{"formula": "NiCo3ScO8", "sg": "C2/m", "xc": "r2SCAN+U", "volumetric mass density [g/cm3]": 4.84, "energy relative to the most stable decomposition products [meV/atom]": 96}
{"formula": "Ti(SeO3)2", "sg": "P-3", "xc": "r2SCAN+rVV10", "magnetization M [μB per atom]": 0.0}
{"formula": "MnHf3N3", "sg": "P4/mmm, tetragonal", "case": "compare: mixture", "xc": "RPBE", "volume calculated with the RPBE functional [Å³ per atom]": 12.14, "energy of formation E_f at the RPBE level [eV atom⁻¹]": -1.280, "highest RPBE on-site magnetic moment [Bohr magnetons]": 0.63}
{"formula": "Hf2SnO6", "sg": "P21/c, monoclinic", "xc": "r2SCANh", "volume [Å³ per atom]": 12}
{"formula": "MgAlV3N5", "sg": "P3m1", "xc": "r2SCAN", "largest site-resolved magnetic moment [Bohr magnetons]": 0.20, "μ_0M_s [T]": 0.07, "absolute value of the spin polarization at EF [%]": 59, "energy of the lowest non-ferromagnetic order relative to the ferromagnetic state [meV per magnetic atom]": 1}
{"formula": "KBaGaTe5", "sg": "I4/mcm, tetragonal", "case": "start: r²SCAN", "xc": "G₀W₀@r2SCAN", "min. Eg^dir (G0W0, r2SCAN start) [eV]": 0.95, "energy difference between the lowest direct and fundamental quasiparticle gaps (G₀W₀, r²SCAN starting point) [eV]": 0.00}
{"formula": "Li2RhIn", "sg": "Pmmm, orthorhombic", "xc": "r2SCAN+rVV10", "volumetric mass density [g/cm3]": 6.24, "atomisation energy per atom [eV atom⁻¹]": 3.26, "electronic density of states at the Fermi level N(EF) [per eV per atom]": 0.303}
{"formula": "KAgPdF6", "sg": "F-43m", "xc": "r2SCAN", "ΔHf [eV atom⁻¹]": -1.8}
{"formula": "Mg3Ni2O6", "sg": "C2, monoclinic", "xc": "r2SCAN", "calculated lowest direct bandgap [eV]": 0.86}
{"formula": "NpTcB4", "sg": "Pbam, orthorhombic", "xc": "r2SCAN", "remark": "the magnetic order is undecided", "largest site-resolved magnetic moment [Bohr magnetons]": 3.01, "μ_0M_s [T]": 0.57, "absolute value of the spin polarization at EF [%]": 65}
{"formula": "KAgF6", "sg": "R-3m, rhombohedral", "xc": "r2SCAN", "ΔHf [eV atom⁻¹]": -1.5}
{"formula": "Mn2FeTaO6", "sg": "R3, rhombohedral", "xc": "r2SCAN", "calculated lowest direct bandgap [eV]": 1.05}
{"formula": "Sr2ZrReO6", "sg": "C2/m, monoclinic", "xc": "r2SCAN", "ΔHf [eV atom⁻¹]": -3.0}
{"formula": "MgTi(BO3)2", "sg": "R-3", "xc": "HSE06", "calculated band gap Eg [eV]": 4.8}
{"formula": "ZnFe2O4", "sg": "I-42d, tetragonal", "xc": "r2SCAN+U", "largest site-resolved magnetic moment [Bohr magnetons]": 3.74, "μ_0M_s [T]": 0.00, "energy of the lowest non-ferromagnetic order relative to the ferromagnetic state [meV per magnetic atom]": -237, "experiment": "ZnFe2O4 (spinel, Fd-3m): ordered moment 4 μB (for Fe, extrapolated to 0 K), saturation magnetisation 0.319 T (film, nanostructure, sputtered, annealed 200 C in air, nanocrystalline, cation-disordered, field in plane)"}
{"formula": "POF3", "sg": "P-3m1, trigonal", "xc": "PBE", "ΔHf [eV atom⁻¹]": -2.5}
{"formula": "EuScNbB6", "sg": "P6mm, hexagonal", "xc": "r2SCAN", "largest site-resolved magnetic moment [Bohr magnetons]": 6.67, "μ_0M_s [T]": 0.00, "absolute value of the spin polarization at EF [%]": 0.0, "energy of the lowest non-ferromagnetic order relative to the ferromagnetic state [meV per magnetic atom]": -2}
{"formula": "CaFeN2", "sg": "Pna21, orthorhombic", "xc": "r2SCAN", "largest site-resolved magnetic moment [Bohr magnetons]": 2.14, "μ_0M_s [T]": 0.00, "absolute value of the spin polarization at EF [%]": 0.0, "energy of the lowest non-ferromagnetic order relative to the ferromagnetic state [meV per magnetic atom]": -242.6}
{"formula": "ReNCl4", "sg": "I4", "xc": "r2SCAN+U+rVV10", "volume [Å³ per atom]": 23}
{"formula": "YCuS2", "sg": "Pnma, orthorhombic", "xc": "PBE", "calculated lowest direct bandgap [eV]": 1.70}
{"formula": "Cs4SnSeCl4", "sg": "P-1, triclinic", "xc": "r2SCAN+rVV10", "volume [Å³ per atom]": 34}
{"formula": "Rb2OsO3", "sg": "P63/m, hexagonal", "xc": "r2SCAN", "volume [Å³ per atom]": 24}
{"formula": "Cs2Re2Se5", "sg": "R-3c, rhombohedral", "xc": "HSE06", "calculated band gap Eg [eV]": 1.7}
{"formula": "Sr3UO6", "sg": "P21/c, monoclinic", "xc": "r2SCAN+rVV10", "ΔHf [eV atom⁻¹]": -3.4, "experiment": "Sr3UO6 (P21): formation enthalpy -3263.4 kJ/mol (298.15 K, weighted average of two sets of experiments, solution calorimetry)"}